Within HSE06 + transition-state theory with r²SCAN prefactors, interstitial H in amorphous InGaZnO4 of low density (4.75 g/cm³) (168-atom sample no. 8) (remark: a learned potential made the glass; the activation energy is too high, to judge by measurements) is found to have a log10 of the defect diffusion coefficient in cm²/s at 100 °C, with the Fermi level at the CBM and trapping at charge -1 of -26.4, a log10 of the defect diffusion coefficient in cm²/s at 200 °C, with the Fermi level at the CBM and trapping at charge -1 of -21.3, a log10 of the defect diffusion coefficient in cm²/s at 300 °C, with the Fermi level at the CBM and trapping at charge -1 of -17.9 and a log10 of the defect diffusion coefficient in cm²/s at 400 °C, with the Fermi level at the CBM and trapping at charge -1 of -15.6.